intermetallic VCr$_{2}$Fe (F$\bar{4}$3m, cubic); r2SCAN; avg. Bader vol. (V): 11.3 Å³; avg. Bader vol. (Cr): 13.2 Å³; avg. Bader vol. (Fe): 14.3 Å³
Y3ScMg6 (P21/m); r2SCAN; avg. Bader vol. (Y): 23.7 Å³; avg. Bader vol. (Sc): 19.8 Å³; avg. Bader vol. (Mg): 27.8 Å³
intermetallic Zr$_{4}$NiGa (I422, tetragonal); r2SCAN; avg. Bader vol. (Zr): 19.0 Å³; avg. Bader vol. (Ni): 19.0 Å³; avg. Bader vol. (Ga): 20.8 Å³
intermetallic Ag$_{2}$Au$_{7}$Zn$_{2}$ (P$\bar{1}$, triclinic); r2SCAN; avg. Bader vol. (Ag): 15.7 Å³; avg. Bader vol. (Au): 19.3 Å³; avg. Bader vol. (Zn): 12.2 Å³
Ca$_{4}$P$_{2}$Te (I$\bar{4}$2d, tetragonal); r2SCAN+rVV10; avg. Bader vol. (Ca): 14.4 Å³; avg. Bader vol. (P): 38.4 Å³; avg. Bader vol. (Te): 43.9 Å³
SrN2 (I4/mmm); r2SCAN; avg. Bader vol. (Sr): 16.9 Å³; avg. Bader vol. (N): 14.7 Å³
intermetallic Ca$_{3}$RhSn (Fmmm, orthorhombic); r2SCAN; avg. Bader vol. (Ca): 15.7 Å³; avg. Bader vol. (Rh): 37.9 Å³; avg. Bader vol. (Sn): 47.3 Å³
intermetallic CaSc$_{4}$Al$_{5}$ (P4/mmm, tetragonal); r2SCAN; avg. Bader vol. (Ca): 14.7 Å³; avg. Bader vol. (Sc): 12.7 Å³; avg. Bader vol. (Al): 27.4 Å³
KPaS$_{2}$ (potassium protactinium sulfide) (R$\bar{3}$m, rhombohedral); r2SCAN+rVV10; avg. Bader vol. (K): 20.3 Å³; avg. Bader vol. (Pa): 21.6 Å³; avg. Bader vol. (S): 30.4 Å³
KCeIn$_{2}$Br$_{6}$ (potassium cerium indium bromide) (R3, rhombohedral); r2SCAN+U; avg. Bader vol. (K): 22.1 Å³; avg. Bader vol. (Ce): 21.4 Å³; avg. Bader vol. (In): 34.2 Å³; avg. Bader vol. (Br): 43.7 Å³
intermetallic Ca$_{3}$Co$_{2}$Sn$_{7}$ (Cmmm, orthorhombic); r2SCAN; avg. Bader vol. (Ca): 14.9 Å³; avg. Bader vol. (Co): 17.3 Å³; avg. Bader vol. (Sn): 29.8 Å³
NaAgF5 (C2/c); r2SCAN; avg. Bader vol. (Na): 8.9 Å³; avg. Bader vol. (Ag): 10.8 Å³; avg. Bader vol. (F): 16.9 Å³
CsBa2Mn2F11 (I4/mmm); r2SCAN+U; avg. Bader vol. (Cs): 37.4 Å³; avg. Bader vol. (Ba): 22.6 Å³; avg. Bader vol. (Mn): 7.5 Å³; avg. Bader vol. (F): 15.0 Å³
Sr$_{2}$Fe$_{2}$O$_{5}$ (strontium iron oxide) (Fmmm, orthorhombic); r2SCAN+U; avg. Bader vol. (Sr): 15.9 Å³; avg. Bader vol. (Fe): 9.2 Å³; avg. Bader vol. (O): 14.6 Å³
SrCaNi4Ge2 (P-6m2); r2SCAN; avg. Bader vol. (Sr): 20.2 Å³; avg. Bader vol. (Ca): 14.6 Å³; avg. Bader vol. (Ni): 17.0 Å³; avg. Bader vol. (Ge): 21.5 Å³
intermetallic SrCa$_{2}$YRh (P4/mmm, tetragonal); r2SCAN; avg. Bader vol. (Sr): 32.8 Å³; avg. Bader vol. (Ca): 19.5 Å³; avg. Bader vol. (Y): 42.3 Å³; avg. Bader vol. (Rh): 61.6 Å³
In$_{2}$Sb$_{3}$ (indium antimonide) (R$\bar{3}$m, rhombohedral); r2SCAN+rVV10; avg. Bader vol. (In): 24.2 Å³; avg. Bader vol. (Sb): 31.7 Å³
C$_{11}$H$_{18}$Cl$_{2}$N$_{4}$OPdS (P$\bar{1}$, triclinic); r2SCAN+rVV10; avg. Bader vol. (Cl): 31.3 Å³
SrNiScSe$_{3}$ (strontium nickel scandium selenide) (Cmcm, orthorhombic); r2SCAN; avg. Bader vol. (Sr): 18.9 Å³; avg. Bader vol. (Ni): 13.7 Å³; avg. Bader vol. (Sc): 10.8 Å³; avg. Bader vol. (Se): 30.5 Å³
Rb$_{3}$ZnMn$_{2}$F$_{9}$ (rubidium zinc manganese fluoride) (P$\bar{3}$m1, trigonal); r2SCAN+U; avg. Bader vol. (Rb): 22.6 Å³; avg. Bader vol. (Zn): 8.6 Å³; avg. Bader vol. (Mn): 9.7 Å³; avg. Bader vol. (F): 14.0 Å³
Zr$_{4}$Ga$_{2}$CN (P$\bar{3}$m1, trigonal); r2SCAN; avg. Bader vol. (Zr): 14.1 Å³; avg. Bader vol. (Ga): 24.5 Å³; avg. Bader vol. (C): 14.4 Å³; avg. Bader vol. (N): 12.7 Å³
Ag5ZnGa2 (Immm); r2SCAN; avg. Bader vol. (Ag): 18.4 Å³; avg. Bader vol. (Zn): 13.2 Å³; avg. Bader vol. (Ga): 16.1 Å³
K (Cmcm, orthorhombic); r2SCAN; avg. Bader vol. (K): 67.1 Å³
PdAg4Au4 (I4/mmm); r2SCAN; avg. Bader vol. (Pd): 16.0 Å³; avg. Bader vol. (Ag): 15.8 Å³; avg. Bader vol. (Au): 18.5 Å³
Mg3Ga2Sn (P4/mmm); r2SCAN; avg. Bader vol. (Mg): 7.1 Å³; avg. Bader vol. (Ga): 32.1 Å³; avg. Bader vol. (Sn): 35.9 Å³
rutile ZnF2 (P42/mnm); r2SCAN; avg. Bader vol. (Zn): 8.6 Å³; avg. Bader vol. (F): 13.0 Å³
KHTeO$_{3}$ (P$\bar{1}$, triclinic); r2SCAN; avg. Bader vol. (K): 20.7 Å³; avg. Bader vol. (H): 1.6 Å³; avg. Bader vol. (Te): 20.4 Å³; avg. Bader vol. (O): 18.0 Å³
intermetallic Ag$_{6}$Zn$_{6}$Sn (Immm, orthorhombic); r2SCAN; avg. Bader vol. (Ag): 18.4 Å³; avg. Bader vol. (Zn): 13.7 Å³; avg. Bader vol. (Sn): 23.6 Å³
intermetallic TiNi$_{2}$Pt$_{8}$ (C2/m, monoclinic); r2SCAN; avg. Bader vol. (Ti): 8.5 Å³; avg. Bader vol. (Ni): 10.2 Å³; avg. Bader vol. (Pt): 16.3 Å³
intermetallic Ti$_{3}$Ir$_{4}$Al$_{8}$ (Fm$\bar{3}$m, cubic); r2SCAN; avg. Bader vol. (Ti): 10.5 Å³; avg. Bader vol. (Ir): 35.1 Å³; avg. Bader vol. (Al): 6.3 Å³
ZrCuAs2 (I4/mmm); r2SCAN; avg. Bader vol. (Zr): 14.3 Å³; avg. Bader vol. (Cu): 12.4 Å³; avg. Bader vol. (As): 20.6 Å³
CsKSnF4 (I4mm); r2SCAN+rVV10; avg. Bader vol. (Cs): 40.0 Å³; avg. Bader vol. (K): 19.5 Å³; avg. Bader vol. (Sn): 25.8 Å³; avg. Bader vol. (F): 16.6 Å³